Q: What does r2SCAN meta-GGA give for Sn4ZrHf (Amm2)?
A: The Hf 5d electron count per atom (filled states) is 3.3, the Hf 5d-band center vs. E_F (occupied states) is -2.62 eV, the Zr 4d electron count per atom (filled states) is 3.3, the Zr 4d-band center vs. E_F (occupied states) is -2.40 eV, the Sn 5s electron count per atom (filled states) is 1.4 and the Sn 5s-band center vs. E_F (occupied states) is -8.01 eV.

Task: estimate the r2SCAN meta-GGA result for CuCaSrGe2Si (Fmmm).
Answer: Si 3p electron count per atom (filled states) 3.5 and Si 3p-band center vs. E_F (occupied states) -2.77 eV

Q: What does r2SCAN meta-GGA give for Ir3CrTi4 (P4/mmm)?
A: The Ti 3d electron count per atom (filled states) is 2.8, the Ti 3d-band center vs. E_F (occupied states) is -2.80 eV, the Cr 3d electron count per atom (filled states) is 5.3, the Cr 3d-band center vs. E_F (occupied states) is -1.49 eV, the Ir 5d electron count per atom (filled states) is 8.0 and the Ir 5d-band center vs. E_F (occupied states) is -4.04 eV.

Task: estimate the r2SCAN+rVV10 result for CuLaBaSe3 (Pnma).
Answer: Ba 5p electron count per atom (filled states) 6.0, band center ε_5p − E_VBM of occupied Ba states -12.94 eV, La 5d electron count per atom (filled states) 1.8, La 4f electron count per atom (filled states) 0.2, band center ε_4f − E_VBM of occupied La states -1.61 eV and Cu 3d electron count per atom (filled states) 9.8

Task: estimate the r2SCAN meta-GGA result for SnAu6Sr2Si (Pmmn).
Answer: Si 3p electron count per atom (filled states) 3.4 and Si 3p-band center vs. E_F (occupied states) -4.14 eV

Q: What does r2SCAN meta-GGA give for MoRb2O2F4 (Ama2)?
A: The Rb 4p electron count per atom (filled states) is 6.0, the band center ε_4p − E_VBM of occupied Rb states is -7.61 eV, the Mo 4d electron count per atom (filled states) is 3.2, the band center ε_4d − E_VBM of occupied Mo states is -3.77 eV, the O 2p electron count per atom (filled states) is 4.6 and the band center ε_2p − E_VBM of occupied O states is -1.54 eV.

Task: estimate the r2SCAN meta-GGA result for TiZn3 (P63/mmc).
Answer: Ti 3d electron count per atom (filled states) 3.5, Ti 3d-band center vs. E_F (occupied states) -1.51 eV, Zn 3d electron count per atom (filled states) 10 and Zn 3d-band center vs. E_F (occupied states) -7.54 eV

Task: estimate the r2SCAN meta-GGA result for KAg2IrF8 (P2/m).
Answer: K 3p electron count per atom (filled states) 6.0, K 3p-band center vs. E_F (occupied states) -11.29 eV, Ag 4d electron count per atom (filled states) 9.7, Ag 4d-band center vs. E_F (occupied states) -1.97 eV, Ir 5d electron count per atom (filled states) 6.4 and Ir 5d-band center vs. E_F (occupied states) -3.56 eV

Task: estimate the r2SCAN meta-GGA result for MgLa8 (I4/mmm).
Answer: La 5d electron count per atom (filled states) 2.4, La 5d-band center vs. E_F (occupied states) -0.90 eV, La 4f electron count per atom (filled states) 0.1 and La 4f-band center vs. E_F (occupied states) -0.56 eV

Task: estimate the r2SCAN+rVV10 result for Au3AgBa2Sb4 (P-4m2).
Answer: Sb 5s electron count per atom (filled states) 1.8, Sb 5s-band center vs. E_F (occupied states) -9.48 eV, Sb 5p electron count per atom (filled states) 4.0 and Sb 5p-band center vs. E_F (occupied states) -3.15 eV

Q: What does r2SCAN meta-GGA give for HfRh4Zn3 (P4/mmm)?
A: The Hf 5d electron count per atom (filled states) is 3.0, the Hf 5d-band center vs. E_F (occupied states) is -3.05 eV, the Rh 4d electron count per atom (filled states) is 8.6, the Rh 4d-band center vs. E_F (occupied states) is -2.28 eV, the Zn 3d electron count per atom (filled states) is 10 and the Zn 3d-band center vs. E_F (occupied states) is -6.84 eV.

Q: What does r2SCAN meta-GGA give for LiGdSi2 (Pnma)?
A: The Gd 5d electron count per atom (filled states) is 2.3, the Gd 5d-band center vs. E_F (occupied states) is -2.71 eV, the Gd 4f electron count per atom (filled states) is 7.0, the Gd 4f-band center vs. E_F (occupied states) is -5.56 eV, the Si 3p electron count per atom (filled states) is 3.1 and the Si 3p-band center vs. E_F (occupied states) is -3.30 eV.

Task: estimate the r2SCAN+U result for WFeMn2O6 (P1).
Answer: O 2p electron count per atom (filled states) 5.1 and band center ε_2p − E_VBM of occupied O states -4.38 eV

Q: What does r2SCAN meta-GGA give for LuTa3O9 (Pnma)?
A: The Lu 5d electron count per atom (filled states) is 1.1, the band center ε_5d − E_VBM of occupied Lu states is -3.33 eV, the Lu 4f electron count per atom (filled states) is 14, the band center ε_4f − E_VBM of occupied Lu states is -2.40 eV, the Ta 5d electron count per atom (filled states) is 2.3 and the band center ε_5d − E_VBM of occupied Ta states is -4.36 eV.

Task: estimate the r2SCAN meta-GGA result for Ni6GeAs (P4/mmm).
Answer: As 4s electron count per atom (filled states) 1.7, As 4s-band center vs. E_F (occupied states) -12.89 eV, As 4p electron count per atom (filled states) 3.7 and As 4p-band center vs. E_F (occupied states) -5.99 eV

Task: estimate the r2SCAN meta-GGA result for Ga2Th (P6/mmm).
Answer: Ga 4p electron count per atom (filled states) 2.2 and Ga 4p-band center vs. E_F (occupied states) -3.15 eV